Computed values

amorphous InGaZnO4, In atom (bonded to 5 O; to 6 O without the defect; 3.30 Å from the defect) at interstitial H (charge -1; as H on metal; nearest metals In at 1.8 Å, In at 2.0 Å, Ga at 2.7 Å, Zn at 2.7 Å and Zn at 3.0 Å) by LAK on r2SCAN geometries (remark: such values missed their lab check, which had only other elements; a learned potential made the glass; usually not the lowest form at this charge; includes a lasting rearrangement of the glass) → ¹¹⁵In quadrupole coupling C_Q (eQV_zz/h) -217 MHz